## Ca3Zn4P2 in P-62m
r²SCAN results
color coordinate L*: 76
CIE 1976 a* coordinate: 7
CIE b*: 1
colour coordinate C* (CIELAB): 7

## Y2ZrIn3 in P4/mmm
r²SCAN results
color coordinate L*: 76
CIE 1976 a* coordinate: 0.00
CIE b*: 2
colour coordinate C* (CIELAB): 2

## Ta4InGeC2 in P-6m2
r²SCAN results
color coordinate L*: 74
CIE 1976 a* coordinate: 1
CIE b*: 2
colour coordinate C* (CIELAB): 2

## YRhCu in Cmcm
r²SCAN results
color coordinate L*: 78
CIE 1976 a* coordinate: 1
CIE b*: -1
colour coordinate C* (CIELAB): 1

## YSc4Pt5 in P4/mmm
r²SCAN results
color coordinate L*: 78
CIE 1976 a* coordinate: -4
CIE b*: 29
colour coordinate C* (CIELAB): 30

## NaEuCoH6 in F-43m
r²SCAN results
color coordinate L*: 39
CIE 1976 a* coordinate: 1
CIE b*: -9
colour coordinate C* (CIELAB): 9

## Ca2Pt2Sb in C2/c
r²SCAN results
color coordinate L*: 73
CIE 1976 a* coordinate: -1
CIE b*: 1
colour coordinate C* (CIELAB): 1

## Pd6In2B in Fm-3m
r²SCAN results
color coordinate L*: 84
CIE 1976 a* coordinate: 0.00
CIE b*: 9
colour coordinate C* (CIELAB): 9

## Ca2Pd3Ag in P63/mmc
r²SCAN results
color coordinate L*: 77
CIE 1976 a* coordinate: 0.00
CIE b*: -2
colour coordinate C* (CIELAB): 2

## Ca3Rh4Ge4 in Immm
r²SCAN results
color coordinate L*: 80
CIE 1976 a* coordinate: 0.00
CIE b*: 3
colour coordinate C* (CIELAB): 3

## La2Pd3PtSn4 in P-4m2
r²SCAN results
color coordinate L*: 77
CIE 1976 a* coordinate: -1
CIE b*: 21
colour coordinate C* (CIELAB): 21

## NbMnFeGa in F-43m
r²SCAN results
color coordinate L*: 77
CIE 1976 a* coordinate: -2
CIE b*: -1
colour coordinate C* (CIELAB): 2

## TiNbRhAu in P4mm
r²SCAN results
color coordinate L*: 81
CIE 1976 a* coordinate: 1
CIE b*: 5
colour coordinate C* (CIELAB): 5

## MgRhIrGe in F-43m
r²SCAN results
color coordinate L*: 75
CIE 1976 a* coordinate: 0.00
CIE b*: 1
colour coordinate C* (CIELAB): 1

## Ag2ZnGa in Imm2
r²SCAN results
color coordinate L*: 89
CIE 1976 a* coordinate: -2
CIE b*: 1
colour coordinate C* (CIELAB): 2

## BaSr3Zn in Pm-3m
r²SCAN results
color coordinate L*: 79
CIE 1976 a* coordinate: 1
CIE b*: 4
colour coordinate C* (CIELAB): 4